{"compound": "Sr₂PdCu₃Sb₄", "space_group": "#115", "method": "r2SCAN", "per-atom electron population of the occupied Sb(5p) states": 4.0, "Sb 5p-band center vs. E_F (occupied states) [eV]": -3.25}
{"compound": "Nb₅Ga₂Sn", "space_group": "#69", "system": "119Sn nuclear gamma resonance (NGR) spectrum", "method": "r2SCAN", "isomeric shift of Sn referred to CaSnO₃ or SnO₂ [mm/s]": 1.56, "ΔE_Q(Sn) [mm/s]": -0.68, "EFG tensor eigenvalue V_zz for Sn [×10²¹ V/m²]": 8.24, "(V_xx − V_yy)/V_zz at the Sn site": 0.01}
{"compound": "Ta5Nb6Sb", "space_group": "Immm", "method": "r2SCAN", "optical dielectric constant (real part, 633 nm)": -5.4, "imaginary part of the dielectric function at 633 nm": 18}
{"compound": "Rh₂FeIn", "space_group": "#123", "method": "r2SCAN", "net spin moment [μB/atom]": 0.00}
{"compound": "BaBi2Al4O12", "space_group": "I4/m", "method": "r2SCAN", "per-atom electron population of the occupied Ba(5p) states": 5.9, "occupied Ba 5p band center relative to the valence band maximum [eV]": -10.60, "per-atom electron population of the occupied Bi(6s) states": 1.0, "occupied Bi 6s band center relative to the valence band maximum [eV]": -8.90, "per-atom electron population of the occupied Bi(6p) states": 1.1, "occupied Bi 6p band center relative to the valence band maximum [eV]": -4.15}
{"compound": "Cu2MnTe4", "space_group": "Imma", "method": "r2SCAN", "net spin moment [μB/atom]": 0.47}
{"compound": "Rb₃BiPu₂Se₆", "space_group": "#12", "method": "r²SCAN+rVV10 shifted to the HSE06 gap", "static refractive index n(0)": 2.29, "electronic part of the relative permittivity (ε_el)": 5.26, "refractive index at 589 nm": 2.41, "Δn (long-wavelength limit)": 0.181, "double refraction for 589 nm light": 0.239, "energy at which direct absorption first reaches 1 per micrometre [eV]": 2.82}
{"compound": "Zn₂CoTeO₆", "space_group": "#15", "method": "r²SCAN+U", "electron band mass [m₀]": 0.31}
{"compound": "CaCo4Sn6", "space_group": "I-42m", "method": "r2SCAN", "remark": "metallic, and in good metals electrons carry most of the heat", "K/G": 1.75, "longitudinal elastic wave velocity (v_l) [km/s]": 4.88, "transverse speed of sound [km/s]": 2.78, "mean sound velocity v_m [km/s]": 3.09, "Debye temp. [K]": 345, "amorphous limit of the lattice thermal conductivity [W m⁻¹ K⁻¹]": 0.82}
{"compound": "ScCoSi2", "space_group": "Pnma", "method": "r2SCAN", "ρλ figure of merit along the worst transport axis [×10⁻¹⁶ Ω m²]": 116}
{"compound": "Sn₂Se₂S", "space_group": "#71", "method": "r²SCAN+rVV10", "ε″ (interband, 3 eV)": 13, "ε″ (interband, 5 eV)": 8.9}
{"compound": "Rb₂PmDySe₄", "space_group": "#10", "method": "r²SCAN+rVV10", "remark": "4f levels left out", "calculated smallest direct band-gap energy E_g,dir [eV]": 2.18}
{"compound": "CaSi₂₃", "space_group": "#223", "method": "r2SCAN", "DOS at the Fermi level [per eV per atom]": 0.24}
{"compound": "C6H6ClN5", "space_group": "P21", "method": "HSE06", "calculated smallest direct band-gap energy E_g,dir [eV]": 3.94, "calculated E_g^SOC [eV]": 3.92}
{"compound": "KPdPSe4", "space_group": "I4/mcm", "method": "r²SCAN+rVV10", "conduction-band density-of-states effective mass [m₀]": 1.1, "N_C (300 K) [cm⁻³]": 2.9e+19, "energy separation to the next conduction band [eV]": 0.59, "hole effective mass [m₀]": 1.6, "valence-band density-of-states effective mass [m₀]": 1.5, "valence-band effective DOS at 300 K [cm⁻³]": 4.7e+19}
{"compound": "NbVW₆", "space_group": "#123", "method": "r2SCAN", "avg. Bader charge (Nb) [e]": 0.81, "avg. Bader charge (V) [e]": 0.87, "avg. Bader charge (W) [e]": -0.28}
{"compound": "Sr₅Si₂As₆", "space_group": "#55", "method": "r²SCAN+rVV10", "heat of formation [eV per atom]": -1.04}
{"compound": "UPSe", "space_group": "#129", "method": "r2SCAN", "λ_dip (reflectance) [nm]": 510, "reflectivity at the dip wavelength [%]": 29}
{"compound": "Nb4Au2CN", "space_group": "P-3m1", "method": "r2SCAN", "ε″ (interband, 0.5 eV)": 46, "ε″ (interband, 0.75 eV)": 26, "ε″ (interband, 1 eV)": 24, "ε″ (interband, 1.25 eV)": 27, "ε″ (interband, 1.5 eV)": 31, "ε″ (interband, 2 eV)": 24}
{"compound": "Cu₁₂Ga₃Si", "space_group": "#123", "method": "r2SCAN", "shear modulus of elasticity [GPa]": 53.1, "modulus of elasticity [GPa]": 143, "Poisson's ratio": 0.34, "ρ [g/cm³]": 8.64, "B [GPa]": 153, "universal anisotropy index A^U": 1.7}
{"compound": "K3Be2Cl8", "space_group": "R-3m", "method": "r²SCAN+rVV10", "net spin moment [μB/atom]": 0.08}
{"compound": "CuGaRhO₄", "space_group": "#91", "method": "r2SCAN", "heat of formation [eV per atom]": -1.26}
{"compound": "La₂PtZn₇", "space_group": "#115", "method": "r2SCAN", "⟨V_Bader⟩(La) [Å3]": 22.8, "⟨V_Bader⟩(Pt) [Å3]": 24.4, "⟨V_Bader⟩(Zn) [Å3]": 17.6}
{"compound": "Li₄PdZrO₆", "space_group": "#5", "method": "r2SCAN", "valence-band separation E_v1 − E_v2 [eV]": 0.12}
{"compound": "Yb3Pt4", "space_group": "R-3", "method": "r2SCAN", "magnitude of the Yb spin magnetic moment with spin-orbit coupling [μ_B]": 0.36}
{"compound": "Co₂PdPt", "space_group": "#129", "method": "r2SCAN", "magnitude of the Pd spin magnetic moment with spin-orbit coupling [μ_B]": 0.30, "magnitude of the Pt spin magnetic moment with spin-orbit coupling [μ_B]": 0.34, "total m_s (with SOC) [μB per formula unit]": 4.67}
{"compound": "MgNbRu₂", "space_group": "#225", "system": "99Ru nuclear gamma resonance (NGR) spectrum", "method": "r2SCAN", "isomer shift at Ru nuclei with respect to a metallic Ru absorber [mm/s]": -0.16, "Ru quadrupole coupling constant [mm/s]": 0.00}
{"compound": "TlMnSnBr₅", "space_group": "#15", "method": "HSE06", "magnitude of the largest Mn magnetic moment within atomic spheres [μ_B]": 4.43}
{"compound": "In₂Se₅", "space_group": "#12", "method": "r²SCAN+rVV10", "elastic tensor component C44 [GPa]": 15.4, "elastic tensor component C55 [GPa]": 9.9, "elastic tensor component C66 [GPa]": 8.7, "elastic tensor component C15 [GPa]": 1.3, "elastic tensor component C25 [GPa]": -2.7, "elastic tensor component C35 [GPa]": 5.7}
{"compound": "CaInBi2", "space_group": "P4/mmm", "method": "r²SCAN+rVV10", "density of states at the Fermi level with spin-orbit coupling [per eV per atom]": 0.38}
{"compound": "ZrMn₂Ga₅", "space_group": "#139", "method": "r2SCAN", "DOS at the Fermi level [per eV per atom]": 0.31}
{"compound": "Ba₂In₂Bi₂As", "space_group": "#12", "method": "r²SCAN+rVV10", "EFG tensor eigenvalue V_zz for Ba [×10²¹ V/m²]": 2.93, "(V_xx − V_yy)/V_zz at the Ba site": 0.18, "absolute value of the nuclear quadrupole coupling constant of barium [MHz]": 16.7, "highest nuclear quadrupole resonance frequency of barium [MHz]": 8.39, "EFG tensor eigenvalue V_zz for In [×10²¹ V/m²]": -3.20, "(V_xx − V_yy)/V_zz at the In site": 0.30}